DFT results

Calculations on NaMnFe2(PO4)3 [C2/c] with r2SCAN+U shifted to the HSE06 gap yield a refractive index in the long-wavelength limit of 1.80, an electronic contribution to the dielectric constant of 3.23, a refractive index at a wavelength of 589 nm of 1.86, a long-wavelength birefringence of 0.072, an optical birefringence at 589 nm of 0.113 and an E_onset (direct absorption, α = 1/μm) of 2.76 eV. As measured, it has a refractive index of 1.802 (alluaudite, at 589 nm, middle principal value, natural sample, Fe/Mn = 2.29). Calculations on C14H18O7 [P21] with r2SCAN+rVV10 shifted to the HSE06 gap yield a refractive index in the long-wavelength limit of 1.63, an electronic contribution to the dielectric constant of 2.67, a refractive index at a wavelength of 589 nm of 1.66, a long-wavelength birefringence of 0.114, an optical birefringence at 589 nm of 0.125 and a reciprocal dispersive power of 39. Calculations on tetragonal Fr₂PBr₅ [I4mm] with r2SCAN+rVV10 shifted to the HSE06 gap yield a refractive index in the long-wavelength limit of 1.97, an electronic contribution to the dielectric constant of 3.90, a refractive index at a wavelength of 589 nm of 2.08, a long-wavelength birefringence of 0.230, an optical birefringence at 589 nm of 0.313 and a reciprocal dispersive power of 11. Calculations on monoclinic Cs₂MgZn₂Se₄ [C2/m] with r2SCAN+rVV10 shifted to the HSE06 gap yield a refractive index in the long-wavelength limit of 2.26, an electronic contribution to the dielectric constant of 5.09, a refractive index at a wavelength of 589 nm of 2.37, a long-wavelength birefringence of 0.066, an optical birefringence at 589 nm of 0.080 and a reciprocal dispersive power of 15. With r2SCAN+U shifted to the HSE06 gap, we obtain for Cs3Rb3NiF8 [R-3m] a refractive index in the long-wavelength limit of 1.47, an electronic contribution to the dielectric constant of 2.17, a refractive index at a wavelength of 589 nm of 1.48, a long-wavelength birefringence of 0.001, an optical birefringence at 589 nm of 0.001 and a reciprocal dispersive power of 72. Calculations on hexagonal KZnBe₃F₉ [P-6c2] with r2SCAN shifted to the HSE06 gap yield a refractive index in the long-wavelength limit of 1.35, an electronic contribution to the dielectric constant of 1.81, a refractive index at a wavelength of 589 nm of 1.35, a long-wavelength birefringence of 0.004, an optical birefringence at 589 nm of 0.004 and a reciprocal dispersive power of 130. With r2SCAN+rVV10 shifted to the HSE06 gap, we obtain for Cs2RbGe2Br7 [C2/m] a refractive index in the long-wavelength limit of 2.19, an electronic contribution to the dielectric constant of 4.78, a refractive index at a wavelength of 589 nm of 2.41, a long-wavelength birefringence of 0.129, an optical birefringence at 589 nm of 0.219 and an E_onset (direct absorption, α = 1/μm) of 1.77 eV. Calculations on inverse perovskite Ba₃GeO [Pnma] with r2SCAN+rVV10 shifted to the HSE06 gap yield a refractive index in the long-wavelength limit of 3.73, an electronic contribution to the dielectric constant of 13.9, a refractive index at a wavelength of 589 nm of 3.17, a long-wavelength birefringence of 0.024, an optical birefringence at 589 nm of 0.092 and an E_onset (direct absorption, α = 1/μm) of 0.65 eV. Calculations on monoclinic KAgBiCl₆ [C2] with r2SCAN+rVV10 shifted to the HSE06 gap yield a refractive index in the long-wavelength limit of 1.96, an electronic contribution to the dielectric constant of 3.83, a refractive index at a wavelength of 589 nm of 2.02, a long-wavelength birefringence of 0.202, an optical birefringence at 589 nm of 0.359 and an E_onset (direct absorption, α = 1/μm) of 1.53 eV. Calculations on monoclinic C₃H₁₂Ag₂Br₂N₆S₃ [P2/c] with r2SCAN+rVV10 shifted to the HSE06 gap yield a refractive index in the long-wavelength limit of 1.91, an electronic contribution to the dielectric constant of 3.64, a refractive index at a wavelength of 589 nm of 1.96, a long-wavelength birefringence of 0.255, an optical birefringence at 589 nm of 0.279 and a reciprocal dispersive power of 23. Calculations on triclinic Cr₇TiO₁₂ [P1] with r2SCAN+U shifted to the HSE06 gap yield a refractive index in the long-wavelength limit of 2.35, an electronic contribution to the dielectric constant of 5.52, a refractive index at a wavelength of 589 nm of 2.61, a long-wavelength birefringence of 0.072, an optical birefringence at 589 nm of 0.296 and an E_onset (direct absorption, α = 1/μm) of 2.08 eV. With r2SCAN+rVV10 shifted to the HSE06 gap, we obtain for tetragonal MgMnSe₂ [P-4m2] a refractive index in the long-wavelength limit of 2.23, an electronic contribution to the dielectric constant of 4.98, a refractive index at a wavelength of 589 nm of 2.35, a long-wavelength birefringence of 0.033, an optical birefringence at 589 nm of 0.048 and a reciprocal dispersive power of 14.